When SrGeRuO<sub>5</sub> in C2/c, monoclinic is calculated with a learned potential, which relaxed it where DFT didn't, the MLIP-optimized volume is 12.60 Å³ per atom, the formation energy of the structure optimised solely with a machine-learnt potential is -2.041 eV atom⁻¹ and the MLIP E<sub>hull</sub> (MLIP-relaxed structure) is 36 meV atom⁻¹.

We ran the learned potential PET-OMATPES, at its own relaxed structure and not DFT's on EuBe<sub>2</sub>Si<sub>2</sub>O<sub>7</sub> in P1, triclinic and found that its MLIP-optimized volume is 10.67 Å³ per atom, its formation energy of the structure optimised solely with a machine-learnt potential is -2.975 eV atom⁻¹ and its MLIP E<sub>hull</sub> (MLIP-relaxed structure) is 114 meV atom⁻¹.

We ran a learned potential, which relaxed it where DFT didn't on LiPb<sub>2</sub>O<sub>2</sub>Br in Cm, monoclinic and found that its MLIP-optimized volume is 21.52 Å³ per atom, its formation energy of the structure optimised solely with a machine-learnt potential is -1.292 eV atom⁻¹ and its MLIP E<sub>hull</sub> (MLIP-relaxed structure) is 78 meV atom⁻¹.

When NaRh2Ga2Ge2 in P-4m2 is calculated with a learned potential, which relaxed it where DFT didn't, the MLIP-optimized volume is 19.17 Å³ per atom, the formation energy of the structure optimised solely with a machine-learnt potential is -0.217 eV atom⁻¹ and the MLIP E<sub>hull</sub> (MLIP-relaxed structure) is 275 meV atom⁻¹.

When Th<sub>2</sub>PaIrAs<sub>2</sub> in P4/nmm, tetragonal is calculated with the learned potential PET-MAD, at its own relaxed structure and not DFT's, the MLIP-optimized volume is 25.38 Å³ per atom, the formation energy of the structure optimised solely with a machine-learnt potential is -1.343 eV atom⁻¹ and the MLIP E<sub>hull</sub> (MLIP-relaxed structure) is 153 meV atom⁻¹.

When CaYFeF<sub>7</sub> in P1, triclinic is calculated with the learned potential PET-OMATPES, at its own relaxed structure and not DFT's, the MLIP-optimized volume is 12.87 Å³ per atom, the formation energy of the structure optimised solely with a machine-learnt potential is -3.718 eV atom⁻¹ and the MLIP E<sub>hull</sub> (MLIP-relaxed structure) is 65 meV atom⁻¹.

When Sn<sub>2</sub>TaO<sub>2</sub>F<sub>5</sub> in P-1, triclinic is calculated with the learned potential PET-MAD, at its own relaxed structure and not DFT's, the MLIP-optimized volume is 19.55 Å³ per atom, the formation energy of the structure optimised solely with a machine-learnt potential is -2.695 eV atom⁻¹ and the MLIP E<sub>hull</sub> (MLIP-relaxed structure) is 48 meV atom⁻¹.

We ran a learned potential, which relaxed it where DFT didn't on Li<sub>2</sub>MnF<sub>4</sub> in P2, monoclinic and found that its MLIP-optimized volume is 10.56 Å³ per atom, its formation energy of the structure optimised solely with a machine-learnt potential is -3.055 eV atom⁻¹ and its MLIP E<sub>hull</sub> (MLIP-relaxed structure) is 66 meV atom⁻¹.

When Ti<sub>3</sub>Pt<sub>3</sub>Al<sub>2</sub> in P6<sub>3</sub>/mcm, hexagonal is calculated with a learned potential, which relaxed it where DFT didn't, the MLIP-optimized volume is 15.58 Å³ per atom, the formation energy of the structure optimised solely with a machine-learnt potential is -0.886 eV atom⁻¹ and the MLIP E<sub>hull</sub> (MLIP-relaxed structure) is 46 meV atom⁻¹.

When Cs<sub>2</sub>Co<sub>3</sub>Nb<sub>3</sub>Te<sub>12</sub> in P1, triclinic is calculated with a learned potential, which relaxed it where DFT didn't, the MLIP-optimized volume is 32.45 Å³ per atom, the formation energy of the structure optimised solely with a machine-learnt potential is -0.519 eV atom⁻¹ and the MLIP E<sub>hull</sub> (MLIP-relaxed structure) is 47 meV atom⁻¹.

We ran a learned potential, which relaxed it where DFT didn't on KPt<sub>2</sub>O<sub>4</sub> in P2<sub>1</sub>/m, monoclinic and found that its MLIP-optimized volume is 15.31 Å³ per atom, its formation energy of the structure optimised solely with a machine-learnt potential is -0.872 eV atom⁻¹ and its MLIP E<sub>hull</sub> (MLIP-relaxed structure) is 38 meV atom⁻¹.

When Cs5AuSn4 in I-4 is calculated with a learned potential, which relaxed it where DFT didn't, the MLIP-optimized volume is 46.41 Å³ per atom, the formation energy of the structure optimised solely with a machine-learnt potential is -0.301 eV atom⁻¹ and the MLIP E<sub>hull</sub> (MLIP-relaxed structure) is 47 meV atom⁻¹.

When AgCaSbO<sub>4</sub> in P2/m, monoclinic is calculated with a learned potential, which relaxed it where DFT didn't, the MLIP-optimized volume is 16.40 Å³ per atom, the formation energy of the structure optimised solely with a machine-learnt potential is -1.781 eV atom⁻¹ and the MLIP E<sub>hull</sub> (MLIP-relaxed structure) is 176 meV atom⁻¹.

When BaPt<sub>2</sub>O<sub>4</sub> in P-1, triclinic is calculated with a learned potential, which relaxed it where DFT didn't, the MLIP-optimized volume is 15.05 Å³ per atom, the formation energy of the structure optimised solely with a machine-learnt potential is -1.196 eV atom⁻¹ and the MLIP E<sub>hull</sub> (MLIP-relaxed structure) is 191 meV atom⁻¹.

We ran the learned potential PET-MAD, at its own relaxed structure and not DFT's on Rb<sub>4</sub>Na<sub>2</sub>Os<sub>2</sub>O<sub>11</sub> in Amm2, orthorhombic and found that its MLIP-optimized volume is 16.18 Å³ per atom, its formation energy of the structure optimised solely with a machine-learnt potential is -1.526 eV atom⁻¹ and its MLIP E<sub>hull</sub> (MLIP-relaxed structure) is -54 meV atom⁻¹.

We ran a learned potential, which relaxed it where DFT didn't on Li<sub>2</sub>CaCdN<sub>2</sub> in P-4m2, tetragonal and found that its MLIP-optimized volume is 14.01 Å³ per atom, its formation energy of the structure optimised solely with a machine-learnt potential is -0.395 eV atom⁻¹ and its MLIP E<sub>hull</sub> (MLIP-relaxed structure) is 78 meV atom⁻¹.

When BaIrZn4 in Cmcm is calculated with the learned potential PET-MAD, at its own relaxed structure and not DFT's, the MLIP-optimized volume is 19.46 Å³ per atom, the formation energy of the structure optimised solely with a machine-learnt potential is -0.273 eV atom⁻¹ and the MLIP E<sub>hull</sub> (MLIP-relaxed structure) is 2 meV atom⁻¹.

When Ba<sub>3</sub>Fe<sub>3</sub>B<sub>2</sub>O<sub>12</sub> in P-62m, hexagonal is calculated with a learned potential, which relaxed it where DFT didn't, the MLIP-optimized volume is 12.17 Å³ per atom, the formation energy of the structure optimised solely with a machine-learnt potential is -2.296 eV atom⁻¹ and the MLIP E<sub>hull</sub> (MLIP-relaxed structure) is 120 meV atom⁻¹.

When CoS4 in Cmcm is calculated with the learned potential PET-OMATPES, at its own relaxed structure and not DFT's, the MLIP-optimized volume is 19.53 Å³ per atom, the formation energy of the structure optimised solely with a machine-learnt potential is -0.222 eV atom⁻¹ and the MLIP E<sub>hull</sub> (MLIP-relaxed structure) is 51 meV atom⁻¹.

We ran a learned potential, which relaxed it where DFT didn't on BaMgIr<sub>4</sub> in P-3m1, trigonal and found that its MLIP-optimized volume is 18.04 Å³ per atom, its formation energy of the structure optimised solely with a machine-learnt potential is -0.069 eV atom⁻¹ and its MLIP E<sub>hull</sub> (MLIP-relaxed structure) is 122 meV atom⁻¹.

When HgTe in R-3m, rhombohedral is calculated with the learned potential PET-MAD, at its own relaxed structure and not DFT's, the MLIP-optimized volume is 37.63 Å³ per atom, the formation energy of the structure optimised solely with a machine-learnt potential is -0.023 eV atom⁻¹ and the MLIP E<sub>hull</sub> (MLIP-relaxed structure) is 191 meV atom⁻¹.

We ran a learned potential, which relaxed it where DFT didn't on MnFeSiO<sub>5</sub> in C2/c, monoclinic and found that its MLIP-optimized volume is 11.03 Å³ per atom, its formation energy of the structure optimised solely with a machine-learnt potential is -2.315 eV atom⁻¹ and its MLIP E<sub>hull</sub> (MLIP-relaxed structure) is 69 meV atom⁻¹.

We ran the learned potential PET-MAD, at its own relaxed structure and not DFT's on KPt2Be4Se2 in P4/mmm and found that its MLIP-optimized volume is 16.43 Å³ per atom, its formation energy of the structure optimised solely with a machine-learnt potential is -0.675 eV atom⁻¹ and its MLIP E<sub>hull</sub> (MLIP-relaxed structure) is 254 meV atom⁻¹.

We ran a learned potential, which relaxed it where DFT didn't on Rb3MnH5 in P63/mcm, no. 193 and found that its MLIP-optimized volume is 18.60 Å³ per atom, its formation energy of the structure optimised solely with a machine-learnt potential is -0.053 eV atom⁻¹ and its MLIP E<sub>hull</sub> (MLIP-relaxed structure) is 146 meV atom⁻¹.